Computed values

- a single Pt adatom on two layers of pseudomorphic Pt on Ir(111): transition-state theory on r2SCAN+rVV10 (remark: not checked against measurements; the added element's arrangement is assumed) per-path rate constant for hopping in the lowest-barrier direction at 25 °C 4.6e+07 s⁻¹, per-path rate constant for hopping in the lowest-barrier direction at 100 °C 3.9e+08 s⁻¹, per-path rate constant for hopping in the lowest-barrier direction at 250 °C 4.4e+09 s⁻¹, per-path rate constant for hopping in the lowest-barrier direction at 400 °C 1.7e+10 s⁻¹
- silicon (100) surface in the 2×1 reconstruction with one chlorine atom at each end of every dimer, etch step (*Ge)2(*GeCl)SiCl + HCl(g) → (*Ge)(*GeCl)SiCl2 + *GeH (HCl breaking the Si-Ge back bond; Ge in place of three of the site's Si neighbours), supercell cross-section 1.18 nm²: transition-state theory on r2SCAN+rVV10 (remark: this method missed its lab check on barriers; a higher saddle may lie on the way) log10 of the rate of passage through the TS in s⁻¹ per free site from the gas-phase reactant at 1 Torr and 25 °C -23.0, log10 of the rate of passage through the TS in s⁻¹ per free site from the gas-phase reactant at 1 Torr and 250 °C -11.9, log10 of the rate of passage through the TS in s⁻¹ per free site from the gas-phase reactant at 1 Torr and 600 °C -5.9, log10 of the rate constant in s⁻¹ for reaction from the adsorbed state at 25 °C -17.0, log10 of the rate constant in s⁻¹ for reaction from the adsorbed state at 250 °C -4.9